Task: estimate the HSE result for C3H11Br3InNSi [P21/c].
Answer: theoretical smallest direct gap 4.72 eV and theoretical band gap with SOC 4.64 eV

Task: estimate the HSE result for Cm<sub>4</sub>Zr<sub>3</sub>TiO<sub>14</sub> [R-3m, no. 166].
Answer: theoretical smallest direct gap 4.25 eV and theoretical band gap with SOC 3.67 eV

Task: estimate the HSE result for tetragonal Rb2MoIBr5 [I4mm, tetragonal].
Answer: theoretical smallest direct gap 1.15 eV

Q: What does HSE give for potassium technetium oxide (K<sub>3</sub>TcO<sub>4</sub>) [Pmn2<sub>1</sub>, no. 31]?
A: The theoretical smallest direct gap is 2.49 eV and the theoretical band gap with SOC is 2.40 eV.